Mo2FeNi3 (P63/mmc) | DFT (r2SCAN) | main component Vzz of the EFG tensor at Mo: -3.68 ×10²¹ V/m² | Mo-site field-gradient asymmetry parameter: 0.00 | magnitude of the Mo quadrupole coupling constant: 1.96 MHz | frequency of the uppermost Mo NQR line: 0.588 MHz | main component Vzz of the EFG tensor at Fe: -1.88 ×10²¹ V/m² | Fe-site field-gradient asymmetry parameter: 0.00
Ta2MoSi6 (C222) | DFT (r2SCAN) | G: 159 GPa | E: 377 GPa | Poisson coefficient: 0.19 | calculated density: 8.23 g/cm³ | bulk modulus B: 201 GPa | universal anisotropy factor AU: 0.05